formula, system, functional, remark, Fermi contact hyperfine coupling of ¹²⁵Te [MHz], anisotropic ¹²⁵Te hyperfine constant b (A∥ = a + 2b) [MHz]
monoclinic hafnium oxide, "Te replacing O, charge -1, spin 1/2, on the O site with 3 Hf at a mean 2.08 Å, about C1 symmetry, nucleus: Te with 4 Hf at 2.58 to 2.91 Å and 4 O at 2.68 to 2.95 Å, part of the defect, 2.58 Å from the atom with the most spin", PBEsol on HSE06 geometries, the isotropic part lacks core polarization; in a test radical the isotropic part was over 25% off the all-electron value, 58.9, 3.72